Computed values

α-arsenic telluride, interstitial Pd, with the pure elements as reservoirs by HSE06 (remark: a lower state may be missing; a hybrid suits this metal reservoir poorly; not checked against measurements) -> formation energy (E_F = E_g/2) -0.22 eV, defect charge state q (E_F at midgap) 0.00 e, formation energy (charge +2, Fermi level at VBM) -0.46 eV, formation energy (charge +1, Fermi level at VBM) -0.38 eV, formation energy (charge 0, Fermi level at VBM) -0.22 eV
hydroxylated monoclinic HfO2(001), with 7.6 bridging OH per nm², then modified (OH replaced by F: 0.9 per nm²), recoil ejection of F from the surface, kick along the outward normal to the F atom, which has 2 F-Hf bonds to the surface and lies 0.60 Å below the highest atom, 1.06 nm² cell at 0 K, one trajectory after a recoil of 9.518 eV by r2SCAN molecular dynamics (remark: the fragment may still share charge with the slab where its flight was stopped) -> out-of-plane kinetic energy of the fluorine atom at 48.25 fs 3.32 eV, out-of-plane kinetic energy of the fluorine atom at 57.25 fs 3.07 eV
Cl2 adsorbed on fluorinated monoclinic ZrO2(-111), with 18.0 F per nm², coverage 0.75 per nm², intact by r2SCAN+rVV10 (remark: the surface is metastable, as it has a lower form) -> E_def(surface) 0.05 eV, adsorbate contribution to the deformation energy 0.00 eV, interaction energy (E_int) of the distorted fragments, adsorbate and surface -0.43 eV, ΔE_c,nl on adsorption (nonlocal dispersion term) -0.21 eV, adsorption-induced change in zero-point energy 0.02 eV, maximum harmonic frequency of the adsorbate 543 cm^-1
hydroxylated h-La2O3(0001) with 10.0 OH nm⁻², surface O atom (bonded to H and 2 La, and to Al of the adsorbate; donating an H bond to O; 0.2 Å above the adsorbate-free surface's top heavy atom) beside the adsorbed product of the step O-H* + AlEt3 → O-AlEt2* + C2H6, coverage 0.83 per nm² by PBEsol ΔSCF on r2SCAN+rVV10 geometries (remark: its lab check passed, but had no case like this; one of several forms of this termination; the surface is metastable, as it has a lower form; the product may have lower forms; a little less sure, as it converged slowly) -> O 1s core-level binding energy (CLBE, from the surface's pre-adsorption vacuum level, aligned to one measured peak) 535.04 eV
cubic Ir (iridium) (space group Fm-3m), solute element Co at the (111)-oriented free surface, unreconstructed, with the B step (close-packed, with a triangular microfacet), on the vicinal (332) surface with terraces 12.5 Å wide, one Co per 8.1 Å of step, with Co attached to the step as an adatom by PBEsol (remark: converged only to about 0.04 eV) -> work function minus that of the bare surface -0.13 eV
GaAlSb2 (space group P-4m2), Cu on Ga's site, an ordered alloy by r2SCAN+rVV10 (remark: the spin is unsure) -> N_unpaired (q = -1) 1, N_unpaired (q = -2) 0.0, Cu local moment for q = -1 (PAW sphere) 0.11 μ_B
the reaction AlH(CH3)2* → AlH(CH3)* + CH3* on Al/Ir-terminated IrAl(110) precovered with 7.8 CH3 per nm², 1.02 nm² cell by harmonic transition-state theory on optB88-vdW//rev-vdW-DF2 (remark: the same calculation in rev-vdW-DF2 missed its lab check on clean surfaces' barriers; the saddle has no imaginary mode on a rigid slab; the surface itself rearranges; the layer rearranges into a higher form than its reference, and a lower one may exist; any barrier to entering the layer is left out) -> base-10 logarithm of the reaction probability per incident gas molecule at 300 °C, if not blocked by the layer -16.5
a shorted capacitor of wurtzite Al0.75Y0.25N (0001) between Ta-ended TaC(111) electrodes, 8 cation planes thick, ordered alloy with zigzag chains of the rarer cation, rock-salt TaC strained to fit the film, abrupt single-domain model by PBEsol with a finer k-mesh on r2SCAN+rVV10 geometries (remark: the same calculation in r2SCAN+rVV10 missed its lab check; the electrode is strained by up to 6.2%; includes any change in the interface's bonding) -> n-type SBH difference between polarization states (away from minus toward the electrode) -0.25 eV